Task: estimate the r2SCAN+rVV10 shifted to the HSE06 gap result for C16H19N2Sb in No. 2.
Answer: n (λ = 589 nm, E at 23° to a) 1.78, n at 589 nm along the indicatrix axis 62° from the crystallographic c axis 2.01 and n at 589 nm along the indicatrix axis 34° from the crystallographic c axis 2.03

Task: estimate the r2SCAN shifted to the HSE06 gap result for ZnPuF6·3H2O in No. 15.
Answer: n(589 nm) at 3° from the b axis 1.56, n at 589 nm along the indicatrix axis 29° from the crystallographic c axis 1.57 and n (λ = 589 nm, E at 31° to a) 1.60

Task: estimate the r2SCAN+rVV10 shifted to the HSE06 gap result for Bi2O3 in No. 60.
Answer: a-axis refractive index at 589 nm 2.35, RI at 589 nm (along b) 2.51 and n (E ∥ c, λ = 589 nm) 2.51
In the lab, Bi2O3 (P21/c) shows a refractive index of 2.45 (at 589 nm).

Q: What does r2SCAN+rVV10 shifted to the HSE06 gap give for C24H30Cd2N2O10 in P-1?
A: The n(589 nm) at 51° from the b axis is 1.62, the n (λ = 589 nm, E at 39° to a) is 1.76 and the n at 589 nm along the indicatrix axis 14° from the crystallographic c axis is 1.80.

Task: estimate the r2SCAN+U shifted to the HSE06 gap result for AcGeMnO5 in No. 15.
Answer: n(589 nm) nearly ⊥ bc 1.88, RI at 589 nm (along b) 1.99 and n at 589 nm along the indicatrix axis 6° from the crystallographic c axis 2.09

Q: What does r2SCAN+rVV10 shifted to the HSE06 gap give for GeO3Sn in No. 14?
A: The n(589 nm) nearly ⊥ bc is 1.95, the RI at 589 nm (along b) is 1.96 and the n at 589 nm along the indicatrix axis 7° from the crystallographic c axis is 1.99.

Task: estimate the r2SCAN+rVV10 shifted to the HSE06 gap result for AgK2S4V in No. 70.
Answer: a-axis refractive index at 589 nm 2.64, RI at 589 nm (along b) 2.54 and n (E ∥ c, λ = 589 nm) 2.46

Q: What does r2SCAN shifted to the HSE06 gap give for BiLuO3 in No. 148?
A: The n_o(589 nm) is 2.32 and the n (E ∥ c, λ = 589 nm) is 2.29.

Q: What does r2SCAN+rVV10 shifted to the HSE06 gap give for Li2HfBr6 in P-31m?
A: The n_o(589 nm) is 2.02 and the n (E ∥ c, λ = 589 nm) is 2.00.

Task: estimate the r2SCAN+rVV10 shifted to the HSE06 gap result for C14H26N2O12Zn in No. 2.
Answer: n (λ = 589 nm, E at 15° to a) 1.48, n(589 nm) at 24° from the b axis 1.73 and n at 589 nm along the indicatrix axis 32° from the crystallographic c axis 1.84

Q: What does r2SCAN shifted to the HSE06 gap give for BaO12Pu3Rb2 in No. 166?
A: The n_o(589 nm) is 2.24 and the n (E ∥ c, λ = 589 nm) is 2.09.

Q: What does r2SCAN+U shifted to the HSE06 gap give for CoO6Sr4 in No. 167?
A: The n_o(589 nm) is 2.28 and the n (E ∥ c, λ = 589 nm) is 2.30.